DFT results

Crystal	Space group	System	Theory	Remark	Result
Al$_{2}$S$_{2}$Se	P$\bar{3}$m1	-	PBE+D3(BJ)	-	volume 22.0 Å³ per atom
rutile (TiO$_{2}$)	-	+2.25% shear strain between [100] and [001]	DFT (PBEsol)	-	mean distance to the nearest neighbour 1.936 Å; shortest distance from Ti to its first shell of neighbours 1.936 Å; longest distance from Ti to its first shell of neighbours 1.978 Å
Mo$_{2}$W$_{2}$Se$_{3}$Te$_{5}$	Pm	-	r2SCAN+rVV10	-	density of states within about 0.4 eV of the Fermi level 0.260 states/eV per atom
Ru2Co3Ni3	P-4m2	-	DFT (PBE)	-	net magnetic moment 0.90 μB per atom
SnFeNa	P6$_{3}$/mmc	-	DFT (PBE)	not the ground state	formation energy 0.29 eV per atom
zinc-blende Si$_{0.5}$Ge$_{0.5}$	-	-	SCAN	-	volume 21.3 Å³ per atom
Ni$_{6}$PdFe	P4/mmm	+1.5% biaxial strain in the (001) plane	DFT (PBEsol)	-	mean in-plane stress, positive in tension 3.553 GPa
In$_{3}$HfN$_{4}$	Pm$\bar{3}$m	on the lattice of HfTi3N4	DFT (PBEsol)	-	bulk modulus 478 GPa
BiTl$_{2}$SbSe$_{4}$	C2/m	+1% biaxial strain in the (010) plane	DFT (PBEsol)	-	energy relative to the unstrained cell 1.341 meV/atom; mean in-plane stress, positive in tension 0.785 GPa
Cu$_{4}$Zr$_{3}$Si$_{2}$	P$\bar{6}$2m	-	TPSS	-	computed band gap 0.00 eV
MgLa$_{4}$OS$_{6}$	P6$_{3}$mc	+3% uniaxial strain along [0001], other dimensions held	DFT (PBE)	-	hole mass (harmonic mean over directions) 0.796 m_e; energy relative to the unstrained cell 7.581 meV/atom; uniaxial stress, positive in tension 3.538 GPa
Mo2S8VW	P-6m2	with the lattice vectors of TaWMo2S8	DFT-LDA	-	density of states within about 0.4 eV of the Fermi level 0.205 states/eV per atom; spin polarisation near the Fermi level -6.96 %; largest spin moment on one atom 0.313 μB